| Compound | Symmetry | System | Method | Remark | Result |
|---|---|---|---|---|---|
| Br6 Pb2 Sn1 | R$\bar{3}$m | Ga-on-Sn substitution (Ga$_\text{Sn}$), 1 in 4 | r²SCAN+rVV10 | - | net spin moment of the cell 1 μB; largest spin moment on one atom 0.360 μB |
| LiNbO3-type lithium metatantalate | - | Fe-on-Li substitution (Fe$_\text{Li}$), 1 in 8 | PBEsol+SOC | - | net spin moment of the cell 3.02 μB; largest spin moment on one atom 3.165 μB; largest orbital moment on one atom, in size 0.256 μB |
| Al3 Ga1 In4 N8 | Cm | neutral vacancy on the In sublattice (V$_\text{In}$) (site 4 of 4), 32-atom cell | PBEsol+SOC | - | net spin moment of the cell 2.948 μB; largest spin moment on one atom 0.475 μB; largest orbital moment on one atom, in size 0.002 μB |
| indium(II) sulfide (InS) | - | Sn-on-In substitution (Sn$_\text{In}$) in a sheet, 1 in 18 | r²SCAN+D3(BJ)-ATM | doubtful | net spin moment of the cell 0.500 μB; largest spin moment on one atom 0.077 μB |
| lithium niobate-type magnesium metatitanate | - | Ir-on-Mg substitution (Ir$_\text{Mg}$), 1 in 8 | DFT-r2SCAN | - | net spin moment of the cell 1 μB; largest spin moment on one atom 0.113 μB |
| S5 Te1 Zn6 | R3 | P-on-S substitution (P$_\text{S}$) (site 3 of 3), 1 in 20 | AK13 | doubtful | net spin moment of the cell 1 μB |
| CdIn2O4 | I41/amd | Tl substituting for Cd, 1 in 4 | r²SCAN+D3(BJ)-ATM | doubtful | net spin moment of the cell 0.082 μB; largest spin moment on one atom 0.014 μB |
| cubic strontium titanium oxide | Pm$\bar{3}$m | neutral Ti-on-Sr antisite (Ti$_\text{Sr}$), 40-atom cell | DFT-r2SCAN | doubtful: the cell's symmetry or starting geometry may have kept it from a lower structure | net spin moment of the cell 2 μB; largest spin moment on one atom 1.671 μB |
| Sr2AlNbO6 | Fm-3m | Ru substituting for Al, 1 in 4 | r²SCAN+D3(BJ)-ATM | - | net spin moment of the cell 1 μB; largest spin moment on one atom 0.690 μB |
| β-trisilicon tetranitride | P6$_{3}$/m | Cr-on-Si substitution (Cr$_\text{Si}$), 1 in 12 | DFT-PBEsol | - | net spin moment of the cell 2 μB; largest spin moment on one atom 1.785 μB |
| weberite-type MgAg$_{2}$InF$_{7}$ | - | Hg-on-In substitution (Hg$_\text{In}$), 1 in 4 | DFT-PBEsol | - | net spin moment of the cell 1 μB; largest spin moment on one atom 0.261 μB |
| Ag2 Br6 Na1 Sb1 | R3 | neutral vacancy on the Ag sublattice (V$_\text{Ag}$) (site 2 of 2), 30-atom cell | DFT-PBEsol | doubtful: the moment doesn't fit the electron count, so bands are partly filled on this k-mesh | net spin moment of the cell 0.774 μB; largest spin moment on one atom 0.075 μB |